Computed values

- rhombohedral ZrNF (zirconium nitride fluoride) [R$\bar{3}$m, no. 166]: r2SCAN meta-GGA bulk over shear modulus 2.53, longitudinal sound speed 6.95 km/s, transverse sound speed 3.54 km/s, mean sound speed 3.96 km/s, Debye temperature 518 K, minimum lattice thermal conductivity 1.5 W/(m K)
- triclinic C$_{13}$H$_{17}$BO$_{3}$ [P$\bar{1}$, no. 2]: r2SCAN+rVV10 elastic constant (C24) -5.8 GPa, elastic constant (C25) 1.7 GPa, elastic constant (C26) -2.4 GPa, elastic constant (C34) 2.2 GPa, elastic constant (C35) 0.4 GPa, elastic constant (C36) -0.4 GPa
- tetragonal copper manganese germanide Cu$_{2}$MnGe [P4/mmm, no. 123]: r2SCAN meta-GGA reflectance (450 nm) 52 %, reflectance (550 nm) 60 %, reflectance (633 nm) 59 %, reflectance (650 nm) 59 %
- monoclinic Ca$_{2}$SbBr [C2/c, no. 15]: r2SCAN with spin–orbit coupling valence spin splitting 0.00 meV, valence spin splitting coefficient α 0.00 eV Å, conduction spin splitting 0.00 meV, conduction spin splitting coefficient α 0.00 eV Å
- tetragonal lanthanum yttrium copper arsenide LaYCu$_{2}$As$_{4}$ [P4mm, no. 99]: r2SCAN meta-GGA field gradient Vzz (Y) 0.67 ×10²¹ V/m², field gradient's asymmetry (Y) 0.00, field gradient Vzz (Cu) 0.86 ×10²¹ V/m², field gradient's asymmetry (Cu) 0.74, quadrupole coupling size (Cu) 4.57 MHz, highest NQR line (Cu) 2.48 MHz
- tetragonal Hf-Zr-Pt compound Hf$_{3}$ZrPt$_{12}$ [P4/mmm, no. 123]: r2SCAN meta-GGA unscreened plasma energy of free electrons 2.19 eV, least unscreened plasma energy over polarisations 2.01 eV, lowest plasmon 13.36 eV, interband onset 0.76 eV, sunlight absorbed by an opaque piece 44 %, daylight through a 10 nm film 15 %
- monoclinic nickel rhodium boride NiRhB [C2/m, no. 12]: r2SCAN meta-GGA nearest neighbours (Ni–B) 2.00 Å, nearest neighbours (Rh–B) 2.22 Å
- triclinic C$_{12}$H$_{16}$N$_{6}$O$_{20}$Zn [P$\bar{1}$, no. 2]: r2SCAN+rVV10 distance to the next valence band 0.35 eV
- hexagonal scandium indium nitride Sc$_{2}$InN [P6$_{3}$/mmc, no. 194]: r2SCAN meta-GGA absorption of a small sphere in water (400 to 700 nm) 22 μm²/μm³, absorption of a small sphere in water (700 to 1350 nm) 6.4 μm²/μm³
- orthorhombic V-Ga-Sn compound VGaSn [Pnma, no. 62]: r2SCAN meta-GGA electrons per atom (filled shells, Sn 5s) 1.4, band centre from the Fermi level (filled shells, Sn 5s) -7.32 eV, electrons per atom (filled shells, Sn 5p) 2.6, band centre from the Fermi level (filled shells, Sn 5p) -3.06 eV
- tetragonal strontium palladium tin silicide Sr$_{2}$Pd$_{4}$Sn$_{3}$Si [P$\bar{4}$m2, no. 115]: r2SCAN meta-GGA absorption of a small sphere in water (400 to 700 nm) 39 μm²/μm³, absorption of a small sphere in water (700 to 1350 nm) 4.0 μm²/μm³
- monoclinic Na$_{2}$H$_{2}$Te [C2/c, no. 15]: r2SCAN meta-GGA hole mass (at 6° from the normal to the ab plane) 1.2 m_e, hole mass (along b) 1.9 m_e, hole mass (at 6° from a) 2.6 m_e